At the harmonic transition-state theory on r2SCAN+rVV10//rev-vdW-DF2 level, the reaction Rh(cod)(Cp)* → Rh(cod)* + (Cp)* on Rh(211) precovered with 7.9 O per nm² (1.78 nm² cell, cod: 1,5-cyclooctadiene) (remark: the same calculation in rev-vdW-DF2 missed its lab check on clean surfaces' barriers; the layer rearranges into a higher form than its reference, and a lower one may exist; the slab's lower magnetic state isn't used; may be too fast, as any rise to the separated fragments isn't counted) shows a base-10 logarithm of the reaction probability per incident gas molecule at 300 °C, if not blocked by the layer of 0.0. According to harmonic transition-state theory on r2SCAN+rVV10//rev-vdW-DF2, *HCOOH → *HCOO + *H on PF₃*-precovered Mo(110), 3.6 PF₃* nm⁻² (cell cross-section 1.12 nm^2) (remark: the same calculation in rev-vdW-DF2 missed its lab check on clean surfaces' barriers; any barrier to entering the layer is left out) has a base-10 logarithm of the reaction probability per incident gas molecule at 300 °C, if not blocked by the layer of 0.0. According to harmonic transition-state theory on r2SCAN+rVV10//rev-vdW-DF2, the reaction Ir(EtCp)(chd)* → Ir(chd)* + (EtCp)* on Ir(111) precovered with 3.7 NH per nm² (1.61 nm² cell, chd: 1,3-cyclohexadiene) (remark: the same calculation in rev-vdW-DF2 missed its lab check on clean surfaces' barriers; the layer has a lower arrangement that the search missed; the search may have missed a lower arrangement of the layer; any barrier to entering the layer is left out; DFT didn't follow the whole path; the saddle is mainly another motion than the bond's breaking; may be too fast, as any rise to the separated fragments isn't counted) has a base-10 logarithm of the reaction probability per incident gas molecule at 300 °C, if not blocked by the layer of -2.7. At the harmonic transition-state theory on RPBE//rev-vdW-DF2 level, Ru(CO)₄* dissociation to Ru(CO)₃* + CO* on CO-precovered Ru(0001) (3.9 CO nm⁻²) (cell cross-section 1.02 nm^2) (remark: the barrier may be far too high, as the top wasn't joined to the reactant; no saddle, as the path falls straight to the products; may be too fast, as any rise to the separated fragments isn't counted) shows a base-10 logarithm of the reaction probability per incident gas molecule at 300 °C, if not blocked by the layer of 0.0.